According to r²SCAN + spin-orbit coupling, K2MnSi3O8 (space group #1) has a MAE per unit volume of 0.0044 MJ/m³ and a magnetocrystalline energy of 0.0056 meV per magnetic atom.

According to r²SCAN + spin-orbit coupling, La2AlVO6 (space group #14) has a MAE per unit volume of 0.0001 MJ/m³ and a magnetocrystalline energy of 0.00 meV per magnetic atom.

At the r²SCAN + spin-orbit coupling level, C15 LaRu2 (space group Fd-3m) shows a MAE per unit volume of 1.35 MJ/m³ and a magnetocrystalline energy of 0.32 meV per magnetic atom.

According to r²SCAN + spin-orbit coupling, Sc2ZrCo2 (space group #15) has a MAE per unit volume of 0.080 MJ/m³ and a magnetocrystalline energy of 0.022 meV per magnetic atom.

According to r²SCAN + spin-orbit coupling, TiFe12 (space group I4/mmm) has a MAE per unit volume of -0.25 MJ/m³ and a magnetocrystalline energy of -0.020 meV per magnetic atom.

At the r²SCAN + spin-orbit coupling level, SrFePdP (space group #129) shows a MAE per unit volume of 0.13 MJ/m³ and a magnetocrystalline energy of 0.063 meV per magnetic atom.

According to r²SCAN + spin-orbit coupling, La2Mn2Co15 (space group R-3m) has a MAE per unit volume of 0.80 MJ/m³, a magnetocrystalline energy of 0.075 meV per magnetic atom, a magnetocrystalline anisotropy field μ₀H_A of 1.4 T, a magnetic hardness parameter √(K/(μ₀M_s²)) of 0.70 and a BH_max limit of 415 kJ/m³.

According to r²SCAN + spin-orbit coupling, Ti2FeIr9 (space group P4/mmm) has a MAE per unit volume of -5.39 MJ/m³ and a magnetocrystalline energy of -5.7 meV per magnetic atom.

According to r²SCAN + spin-orbit coupling, V3Te4Se2 (space group #12) has a MAE per unit volume of 0.44 MJ/m³, a magnetocrystalline energy of 0.20 meV per magnetic atom and a magnetocrystalline anisotropy field μ₀H_A of 4.6 T.

According to r²SCAN + spin-orbit coupling, Sr2Ag2IrO6 (space group #12) has a MAE per unit volume of 8.81 MJ/m³ and a magnetocrystalline energy of 11 meV per magnetic atom.

According to r²SCAN + spin-orbit coupling, CaEuH2I2 (space group #99) has a MAE per unit volume of 0.61 MJ/m³, a magnetocrystalline energy of 0.55 meV per magnetic atom, a magnetocrystalline anisotropy field μ₀H_A of 2.7 T, a magnetic hardness parameter √(K/(μ₀M_s²)) of 1.55 and a BH_max limit of 63 kJ/m³.

According to r²SCAN + spin-orbit coupling, V4CrFe (space group #12) has a MAE per unit volume of 0.0033 MJ/m³ and a magnetocrystalline energy of 0.0003 meV per magnetic atom.

According to r²SCAN + spin-orbit coupling, Ni2Pd4Zn (space group #12) has a MAE per unit volume of 0.67 MJ/m³, a magnetocrystalline energy of 0.20 meV per magnetic atom, a magnetocrystalline anisotropy field μ₀H_A of 5.9 T, a magnetic hardness parameter √(K/(μ₀M_s²)) of 3.24 and a BH_max limit of 16 kJ/m³.

According to r²SCAN + spin-orbit coupling, Hg3MnS2F6 (space group #164) has a MAE per unit volume of 0.0078 MJ/m³ and a magnetocrystalline energy of 0.010 meV per magnetic atom.

At the r²SCAN + spin-orbit coupling level, NiRh3 (space group #47) shows a MAE per unit volume of 0.043 MJ/m³ and a magnetocrystalline energy of 0.014 meV per magnetic atom.

At the r²SCAN + spin-orbit coupling level, LaCo5 (space group #65) shows a MAE per unit volume of 0.87 MJ/m³, a magnetocrystalline energy of 0.097 meV per magnetic atom, a magnetocrystalline anisotropy field μ₀H_A of 2.1 T, a magnetic hardness parameter √(K/(μ₀M_s²)) of 1.00 and a BH_max limit of 216 kJ/m³. In experiments on LaCo5 (P6/mmm), the magnetic anisotropy constant is 6.3 MJ/m³ (298 K).

According to r²SCAN + spin-orbit coupling, WCo3Ni4 (space group I4/mmm) has a MAE per unit volume of 4.22 MJ/m³, a magnetocrystalline energy of 0.34 meV per magnetic atom, a magnetocrystalline anisotropy field μ₀H_A of 12 T, a magnetic hardness parameter √(K/(μ₀M_s²)) of 2.71 and a BH_max limit of 144 kJ/m³.

According to r²SCAN + spin-orbit coupling, CrRu4Ga3 (space group #139) has a MAE per unit volume of -1.10 MJ/m³ and a magnetocrystalline energy of -0.74 meV per magnetic atom.

According to r²SCAN + spin-orbit coupling, Sc4CoPt3 (space group #139) has a MAE per unit volume of -0.16 MJ/m³ and a magnetocrystalline energy of -0.13 meV per magnetic atom.

According to r²SCAN + spin-orbit coupling, Mn3FeIr12 (space group #123) has a MAE per unit volume of -4.43 MJ/m³ and a magnetocrystalline energy of -1.5 meV per magnetic atom.

According to r²SCAN + spin-orbit coupling, CoPd4Pt4 (space group I4/mmm) has a MAE per unit volume of 0.96 MJ/m³, a magnetocrystalline energy of 0.80 meV per magnetic atom, a magnetocrystalline anisotropy field μ₀H_A of 5.3 T, a magnetic hardness parameter √(K/(μ₀M_s²)) of 2.43 and a BH_max limit of 41 kJ/m³.

At the r²SCAN + spin-orbit coupling level, CoZn3 (space group #194) shows a MAE per unit volume of -0.25 MJ/m³ and a magnetocrystalline energy of -0.079 meV per magnetic atom.

At the r²SCAN + spin-orbit coupling level, Cr4ZnGaC2 (space group #187) shows a MAE per unit volume of -0.14 MJ/m³ and a magnetocrystalline energy of -0.021 meV per magnetic atom.

According to r²SCAN + spin-orbit coupling, HfFeCoB2 (space group I-4m2) has a MAE per unit volume of -1.61 MJ/m³ and a magnetocrystalline energy of -0.26 meV per magnetic atom.

At the r²SCAN + spin-orbit coupling level, Fe6Rh5Pt (space group #10) shows a MAE per unit volume of 0.027 MJ/m³ and a magnetocrystalline energy of 0.0045 meV per magnetic atom.

According to r²SCAN + spin-orbit coupling, Fe2Ge (space group #62) has a MAE per unit volume of 0.025 MJ/m³ and a magnetocrystalline energy of 0.0029 meV per magnetic atom.

At the r²SCAN + spin-orbit coupling level, V5Pd4Pt (space group #123) shows a MAE per unit volume of -0.78 MJ/m³ and a magnetocrystalline energy of -0.14 meV per magnetic atom.

According to r²SCAN + spin-orbit coupling, V2O3 (space group #14) has a MAE per unit volume of 0.29 MJ/m³ and a magnetocrystalline energy of 0.050 meV per magnetic atom.

According to r²SCAN + spin-orbit coupling, MnPdCuAu (space group #119) has a MAE per unit volume of 0.43 MJ/m³ and a magnetocrystalline energy of 0.16 meV per magnetic atom.

According to r²SCAN + spin-orbit coupling, CrFeAl12 (space group #38) has a MAE per unit volume of 0.0016 MJ/m³ and a magnetocrystalline energy of 0.0011 meV per magnetic atom.

According to r²SCAN + spin-orbit coupling, V4Cr3Co (space group #47) has a MAE per unit volume of 0.0068 MJ/m³ and a magnetocrystalline energy of 0.0005 meV per magnetic atom.

According to r²SCAN + spin-orbit coupling, Co2MnGe (space group #123) has a MAE per unit volume of 0.017 MJ/m³, a magnetocrystalline energy of 0.0017 meV per magnetic atom, a magnetocrystalline anisotropy field μ₀H_A of 0.035 T, a magnetic hardness parameter √(K/(μ₀M_s²)) of 0.12 and a BH_max limit of 34 kJ/m³.